Calculations on a Ga atom (bonded to 4 O; 3.38 Å from the defect) at an O vacancy holding one H (charge +1; as H on metal; the missing O was bonded to 1 In, 1 Ga and 1 Zn; nearest metals In at 2.0 Å, Zn at 2.0 Å, Ga at 3.4 Å, In at 3.6 Å and Zn at 4.1 Å) in low-density amorphous InGaZnO4 (4.75 g/cm³) with r²SCAN (remark: such values missed their lab check; a learned potential made the glass) yield a ⁷¹Ga quadrupolar coupling constant C_Q of -26.0 MHz and a quadrupole asymmetry parameter η of 0.83.